When nickel incorporated on the aluminum sublattice (Ni_Al) in Al3YN4 (Cm, No. 8) (ordered-alloy cell, site 2a, N coordination number 4, mean interatomic distance to these N atoms 1.96 Å) is calculated with HSE06 (remark: this method missed its lab check on levels), the zero phonon line (electron capture at charge 0) is 2.68 eV, the relaxation energy (electron capture at charge 0) is 0.78 eV, the mean phonon energy (electron capture at charge 0) is 67 meV, the classical barrier to nonradiative capture (electron capture at charge 0) is 1.15 eV, the emission peak if radiative (electron capture at charge 0) is 1.90 eV and the emission width at 300 K (electron capture at charge 0) is 0.58 eV.
When interstitial Ti in 4H-SiC (P63mc) is calculated with HSE06 (remark: a lower state may be missing; this method missed its lab check on levels), the zero phonon line (hole capture at charge +1) is 1.89 eV, the relaxation energy (hole capture at charge +1) is 0.33 eV, the mean phonon energy (hole capture at charge +1) is 92 meV, the lower bound on the Huang Rhys factor (hole capture at charge +1) is 3.6, the classical barrier to nonradiative capture (hole capture at charge +1) is 1.85 eV and the emission peak if radiative (hole capture at charge +1) is 1.56 eV.
We ran r2SCAN with HSE06 band edges + a polaron self-interaction correction on bismuth incorporated on the silicon sublattice (Bi_Si) in sinoite (Si2ON2) (remark: a charge may not be stable; this method missed its lab check on levels) and found that its zero phonon line (electron capture at charge 0) is 3.85 eV, its relaxation energy (electron capture at charge 0) is 1.09 eV, its mean phonon energy (electron capture at charge 0) is 76 meV, its classical barrier to nonradiative capture (electron capture at charge 0) is 1.73 eV and its emission width at 300 K (electron capture at charge 0) is 0.72 eV.
We ran r2SCAN+rVV10 with HSE06 band edges on interstitial Pt in h-BN (P63/mmc) (remark: a lower state may be missing) and found that its zero phonon line (hole capture at charge -2) is 4.11 eV, its relaxation energy (hole capture at charge -2) is 1.09 eV, its mean phonon energy (hole capture at charge -2) is 72 meV, its lower bound on the Huang Rhys factor (hole capture at charge -2) is 15.3, its classical barrier to nonradiative capture (hole capture at charge -2) is 2.09 eV and its emission width at 300 K (hole capture at charge -2) is 0.70 eV.
When strontium incorporated on the tungsten sublattice (Sr_W) in 2H-WSe2 is calculated with HSE06 (remark: not converged with the cell's size), the zero phonon line (hole capture at charge -2) is 1.08 eV, the relaxation energy (hole capture at charge -2) is 0.03 eV, the emission peak if radiative (hole capture at charge -2) is 1.05 eV and the emission width at 300 K (hole capture at charge -2) is 0.09 eV.
When Cr on Hf's site in HfZrO4 (P21) (an ordered alloy) is calculated with DD-RSH-CAM (remark: this method missed its lab check on levels), the zero phonon line (hole capture at charge -2) is 4.74 eV, the relaxation energy (hole capture at charge -2) is 1.57 eV, the mean phonon energy (hole capture at charge -2) is 60 meV, the lower bound on the Huang Rhys factor (hole capture at charge -2) is 26.1, the classical barrier to nonradiative capture (hole capture at charge -2) is 1.61 eV and the emission peak if radiative (hole capture at charge -2) is 3.17 eV.
When sulfur incorporated on the fluorine sublattice (S_F) in α-AlF3 (R-3c, No. 167) is calculated with DD-RSH-CAM (remark: this method missed its lab check on levels), the zero phonon line (hole capture at charge -1) is 9.77 eV, the relaxation energy (hole capture at charge -1) is 1.53 eV, the mean phonon energy (hole capture at charge -1) is 74 meV, the lower bound on the Huang Rhys factor (hole capture at charge -1) is 20.6, the classical barrier to nonradiative capture (hole capture at charge -1) is 11.09 eV and the emission peak if radiative (hole capture at charge -1) is 8.24 eV.
When Au on Si's site in alpha-Si3N4 (P31c) (on the 6c site with 4 N neighbours at a mean 1.74 Å) is calculated with DD-RSH-CAM, the zero phonon line (electron capture at charge -1) is 4.06 eV, the relaxation energy (electron capture at charge -1) is 0.81 eV, the mean phonon energy (electron capture at charge -1) is 88 meV, the classical barrier to nonradiative capture (electron capture at charge -1) is 3.24 eV, the emission peak if radiative (electron capture at charge -1) is 3.25 eV and the emission width at 300 K (electron capture at charge -1) is 0.65 eV.
We ran HSE06 on carbon incorporated on the oxygen sublattice (C_O) in m-ZrO2 (4e site, 3 Zr + 1 O neighbors, mean distance 2.21 Å) and found that its zero phonon line (electron capture at charge +4) is 2.65 eV, its relaxation energy (electron capture at charge +4) is 1.11 eV, its mean phonon energy (electron capture at charge +4) is 87 meV, its lower bound on the Huang Rhys factor (electron capture at charge +4) is 12.7, its classical barrier to nonradiative capture (electron capture at charge +4) is 0.53 eV and its emission peak if radiative (electron capture at charge +4) is 1.54 eV.
When interstitial copper (Cu_i) in trigonal YOF is calculated with r2SCAN with HSE06 band edges (remark: a lower state may be missing), the zero phonon line (electron capture at charge +2) is 5.01 eV, the relaxation energy (electron capture at charge +2) is 1.17 eV, the mean phonon energy (electron capture at charge +2) is 57 meV, the lower bound on the Huang Rhys factor (electron capture at charge +2) is 20.5, the classical barrier to nonradiative capture (electron capture at charge +2) is 3.16 eV and the emission width at 300 K (electron capture at charge +2) is 0.68 eV.
When Ti on Sc's site in ScAl7N8 (Cm) (an ordered alloy) is calculated with DD-RSH-CAM (remark: this method missed its lab check on levels), the zero phonon line (hole capture at charge 0) is 4.16 eV, the relaxation energy (hole capture at charge 0) is 0.97 eV, the mean phonon energy (hole capture at charge 0) is 89 meV, the lower bound on the Huang Rhys factor (hole capture at charge 0) is 10.9, the classical barrier to nonradiative capture (hole capture at charge 0) is 2.64 eV and the emission peak if radiative (hole capture at charge 0) is 3.19 eV.
We ran HSE06 on Ba on Hf's site in HfO2 (Pca21) and found that its zero phonon line (electron capture at charge -1) is 4.62 eV, its relaxation energy (electron capture at charge -1) is 1.44 eV, its mean phonon energy (electron capture at charge -1) is 70 meV, its lower bound on the Huang Rhys factor (electron capture at charge -1) is 20.6, its classical barrier to nonradiative capture (electron capture at charge -1) is 1.74 eV and its emission peak if radiative (electron capture at charge -1) is 3.17 eV.